{"compound": "thermal ALD of HfN on Hf/N-terminated HfN(100) from HfBr4, then NH3, then H2", "system": "doses: 10 Pa for 2 s then 100 Pa for 10 s then 100 Pa for 10 s, with 5 s purges", "method": "a mean-field microkinetic model on rev-vdW-DF2 (worse than guessing on published processes)", "remark": "this model missed its lab check; the model lacks some of a nitride's states, so a lack of growth may be false; no growth of HfN; that may be false, as this functional puts deposition too far uphill", "net Hf gain per ALD cycle at a substrate temperature of 400 °C [atoms/nm²]": 0.019, "net N gain per ALD cycle at a substrate temperature of 400 °C [atoms/nm²]": 0.024}
{"compound": "HfO2", "space_group": "#29", "system": "In on the Hf site (In_Hf), charge 0, spin 1/2, about C1 symmetry, nucleus: O with 1 In at 2.07 Å and 2 Hf at 2.08 to 2.14 Å, 2.91 Å from the atom with the most spin", "method": "DFT-HSE06", "remark": "a lower, rearranged state exists; the electron may be partly the host's own", "local p-channel spin population (PAW-sphere projection) [electrons]": 0.025}
{"compound": "proton bound to O at the head-to-tail 90° domain wall on (101) in tetragonal PbTiO3", "system": "charge +1, defect at (0, 0.5, 0.5) of the non-polar parent's cell, one defect per 89 Å² of wall", "method": "r²SCAN+rVV10", "shortest H bond length at the most stable site at the domain wall [Å]": 0.97, "H Bader charge at the energetically favoured wall site [e]": 0.55, "shortest bond length of H in the energetically favored domain [Å]": 0.97, "Bader atomic charge of H in the domain where it is most stable [e]": 0.54}
{"compound": "rutile GeO2", "space_group": "P42/mnm", "system": "Pt on Ge's site, charge +1, spin 1/2, about D2h symmetry, nucleus: Pt with 6 O at 1.91 to 1.95 Å, part of the defect and with the most spin", "method": "DD-PBE0 on HSE06 geometries", "remark": "transition-metal guests' couplings missed their lab check; the orbital term is left out, and may be large", "¹⁹⁵Pt dipolar hyperfine constant A_dip (A∥ = A_iso + 2A_dip) [MHz]": -204}
{"compound": "adsorbed C2H5 on Ir(111) (cyclopentadienyl precoverage 1.9 nm⁻²)", "system": "1.61 nm² cell", "method": "rev-vdW-DF2", "remark": "the layer has a lower arrangement that the search missed", "d_min(C–Ir), adsorbate C to surface Ir [Å]": 2.13, "maximum C-H bond length within the adsorbate [Å]": 1.11, "r(C–C) within the adsorbate [Å]": 1.52}
{"compound": "cyclohexa-1,3-diene on Rh(111) bearing 7.9 preadsorbed CO per square nanometre", "system": "1.01 nm² cell, chd: 1,3-cyclohexadiene", "method": "optB88-vdW//rev-vdW-DF2", "remark": "the same calculation in rev-vdW-DF2 missed its lab check on clean surfaces", "adsorption energy E_ads (negative = bound) [eV]": -1.70, "change in adsorption energy relative to the clean surface (positive = weaker binding) [eV]": 0.61}
{"compound": "a free-standing (0001) film of 7 cation layers cut from wurtzite (P63mc) ZnO", "system": "2×2 cell, with 2 × (OH⁻ added on the positive face and H⁺ added on the negative face), doped with 1 Ga for Zn and 1 N for O per 36 Å² cell, dopants in the middle layers", "method": "LDA on r²SCAN+rVV10 geometries", "remark": "not checked against measurements; sensitive to the arrangement of H; its sign can depend on which middle layer the dopants took", "doping-induced change in the vacuum level difference (positive polar surface minus negative polar surface) [eV]": -0.19}
{"compound": "(10-10) surface of GaN with one NH2 group bound to each outermost gallium atom and one hydrogen atom to each outermost nitrogen atom", "system": "C atom (in C2H3O2, which has no bond to the surface; bonded to 2 O and C) of reacted acetic acid (split into C2H3O2 (with no bond to the surface) and H (on N)), coverage 1.01 per nm²", "method": "r²SCAN ΔSCF on r²SCAN+rVV10 geometries", "remark": "not checked against measurements; other products may be lower", "C 1s core-level shift with respect to C bound to 2 O and another C in gaseous AcOH [eV]": -3.20, "initial-state C 1s binding energy shift with respect to C bound to 2 O and another C in gaseous AcOH [eV]": -1.42, "final-state contribution to the C 1s core-level shift relative to C bonded to 2 O and C in gas-phase AcOH [eV]": -1.78}
{"compound": "Mg-Ge co-doped wurtzite AlN with 12.5% Mg and 12.5% Ge on the cation sites", "system": "stress-free, one quasi-random Al36Mg6Ge6N48 cell, lowest unconstrained path found for polarization reversal in 48 formula units", "method": "r²SCAN+rVV10", "remark": "not checked against measurements", "polarization reversal barrier [meV per formula unit]": 81.4}
{"compound": "amorphous multicomponent oxide with In, Ga and Zn cations in a mole ratio of 3:1:1", "system": "O atom (bonded to 2 In and 1 Zn; 2.73 Å from the defect) at interstitial H (charge -1; as H on metal; nearest metals In at 1.8 Å, In at 1.9 Å, In at 3.1 Å, In at 3.3 Å and Ga at 3.4 Å)", "method": "DFT-r2SCAN", "remark": "not checked against measurements; a learned potential made the glass; usually not the lowest form at this charge; without the cell's charged background, about 0.2 eV higher per unit of positive charge; with the core hole its sign may differ", "initial-state contribution to the O 1s binding energy shift from the average over O atoms in the defect-free film [eV]": -0.30, "change in the atom's initial-state O 1s binding energy on introducing the defect [eV]": 0.29}
{"compound": "a-In2O3", "system": "In atom (bonded to 6 O; 3.70 Å from the defect) at interstitial H (charge +1; as a hydroxyl; nearest metals In at 2.6 Å, In at 2.7 Å, In at 2.7 Å, In at 2.9 Å and In at 2.9 Å)", "method": "LAK on r²SCAN geometries", "remark": "such values missed their lab check, which had only other elements; a learned potential made the glass; the sign means little, as η is near 1", "¹¹⁵In quadrupole coupling C_Q (eQV_zz/h) [MHz]": 119}
{"compound": "GaP", "system": "Pt on the Ga site (Pt_Ga), charge +1, spin 1, about Cs symmetry, nucleus: Pt with 4 P at 2.31 to 2.34 Å, part of the defect and with the most spin", "method": "DFT-HSE06", "remark": "transition-metal guests' couplings missed their lab check; the ground state is unsure; much of the isotropic part may be the PAW potential's error; the orbital term is left out, and may be large", "smallest-magnitude principal value of the ¹⁹⁵Pt hyperfine tensor [MHz]": -378, "principal component of A(¹⁹⁵Pt) with the middle absolute value [MHz]": -461, "¹⁹⁵Pt principal hyperfine coupling constant (largest in magnitude) [MHz]": -767, "core-polarization contribution to the isotropic ¹⁹⁵Pt hyperfine coupling [MHz]": -380}
{"compound": "gaseous AlH3(NCMe)", "system": "name: (acetonitrile)trihydridoaluminium", "method": "G0W0@ωB97X-D3(BJ)//ωB97X-D3(BJ)", "remark": "not checked against measurements", "EB of occupied level 8 (numbered from the HOMO, degenerate levels grouped) [eV]": 30.6}
{"compound": "formation of SiHCl2* and Cl* from SiHCl3* on the Co/Si-terminated CoSi(100) slab with PF3 preadsorbed at a surface density of 4.3 nm⁻²", "system": "1.17 nm² cell", "method": "harmonic transition-state theory on r²SCAN+rVV10//rev-vdW-DF2", "remark": "the same calculation in rev-vdW-DF2 missed its lab check on clean surfaces' barriers; an adsorbed state may be short-lived; the saddle has no imaginary mode on a rigid slab; an earlier saddle may be higher; the slab's lower magnetic state isn't used", "log₁₀ of the forward rate constant kf (s⁻¹) at 200 °C": -2.1, "log₁₀ of the forward rate constant kf (s⁻¹) at 300 °C": 0.2, "log₁₀ of the forward rate constant kf (s⁻¹) at 400 °C": 1.8}
{"compound": "gaseous Rh(iPr-amd)(CO)2", "system": "name: dicarbonyl(N,N'-diisopropylacetamidinato)rhodium", "method": "G0W0@ωB97X-D3(BJ)//ωB97X-D3(BJ)", "remark": "not checked against measurements", "EB of occupied level 1 (numbered from the HOMO, degenerate levels grouped) [eV]": 7.5, "EB of occupied level 2 (numbered from the HOMO, degenerate levels grouped) [eV]": 7.8, "EB of occupied level 3 (numbered from the HOMO, degenerate levels grouped) [eV]": 8.6, "EB of occupied level 4 (numbered from the HOMO, degenerate levels grouped) [eV]": 9.3, "EB of occupied level 5 (numbered from the HOMO, degenerate levels grouped) [eV]": 9.9, "EB of occupied level 6 (numbered from the HOMO, degenerate levels grouped) [eV]": 10.1}
{"compound": "the product complex of the gas-phase ligand exchange RuF5 + SiH(CH3)3 → RuHF4 + SiF(CH3)3", "system": "quartet", "method": "ωB97X-D3(BJ)", "Ru–F distance (bond broken in the reaction) [Å]": 3.17, "Ru-F MBO (bond broken on reaction)": 0.02, "Si–H distance (bond broken in the reaction) [Å]": 2.84, "Si-H MBO (bond broken on reaction)": 0.00, "d(Ru–H) for the bond formed by the reaction [Å]": 1.58, "Ru-H MBO (bond formed on reaction)": 0.79}
{"compound": "Be-doped wurtzite ZnO with Be on 8.33% of cation sites", "system": "(0001) film at +3% biaxial strain, one quasi-random Zn44Be4O48 cell, uniform polarization reversal through the layered hexagonal structure", "method": "HSE06 on r²SCAN+rVV10 geometries", "remark": "not checked against measurements", "polarization reversal barrier [meV per formula unit]": 155.1}
{"compound": "product complex of the gas-phase protolysis NiCp(NO) + CH3OH → Ni(CH3O)(NO) + CpH", "system": "singlet", "method": "PW6B95-D3(BJ)//ωB97X-D3(BJ)", "remark": "not checked against measurements; spin-contaminated", "enthalpy minus the summed enthalpies of the isolated reactants, all at 298 K [kJ/mol]": 93.8}
{"compound": "two-layer PtSSe on SnS2 heterostructure in the AbC AcB stacking, with Se-Pt-S sequence from the bottom in the top layer", "system": "sites lettered from the bottom, anions in capitals, strained to a common lattice", "method": "rev-vdW-DF2", "remark": "not checked against measurements; sensitive to the choice of valence shells", "interlayer distance between facing atomic planes [Å]": 2.980}
{"compound": "Al(CH2CHCH2)(C2H5)2 on Al-terminated Ni2Al3(10-11)", "method": "detailed balance with unit sticking on r²SCAN+rVV10//rev-vdW-DF2", "remark": "the same calculation in rev-vdW-DF2 missed its lab check on binding energies", "lg(k_des/s⁻¹) at T = 200 °C": -7.1, "lg(k_des/s⁻¹) at T = 300 °C": -2.6, "lg(k_des/s⁻¹) at T = 400 °C": 0.6}
{"compound": "aqueous reaction of HF with B(OH)2-OSi(OH)3 (a model cluster for borosilicate glass) that breaks the B–O bond", "system": "1 further explicit water, etchant at 1 mol/L, associative path", "method": "PBE0-D3(BJ)/SMD//B3LYP-D4", "remark": "this method missed its lab check; in ωB97M-V/SMD it lies below a neighboring minimum, so is no barrier from that side", "Gibbs free energy of the fourth transition state (B-O bond cleavage) relative to the separated reactants at 25 °C [kJ/mol]": 41.3}
{"compound": "cluster of 4 Zn atoms on the clean Ta termination of θ-TaN(0001)", "system": "unreacted with the surface", "method": "r²SCAN+rVV10", "remark": "this method missed its lab check; a larger cell may hold a lower, longer shape; the program warned about an electronic state; the slab's magnetism may be an artefact; the heaped form may be barely stable, or a saddle", "total energy difference, heaped or upright configuration minus flat-lying configuration [eV]": 1.29}
{"compound": "the gas-phase oxidative addition RhH(CO)3 + PH3 → RhH2(PH2)(CO)3", "method": "ωB97X-D3(BJ)", "ΔrS(298 K, 1 bar) [J/(mol K)]": -147.2, "ΔZPVE from reactants to products [kJ/mol]": 10.2}
{"compound": "Si(100)-(2×1):H with one H bonded to each Si of every dimer", "system": "band of the bend of CH bonded to two C (mixed with the C-C stretch of CH bonded to two C; bend of CH bonded to two C and Si; the 4th highest in wavenumber of 7 such; one mode per cell) at the reacting site after the step Si-H* + CoCp2 → Si-C5H5* + CoH(C5H5), 1.2 nm² cell", "method": "r²SCAN+rVV10", "remark": "not checked against measurements; the product may have lower forms", "per-cell infrared absorption intensity for light polarized normal to the surface [km/mol]": 1.9}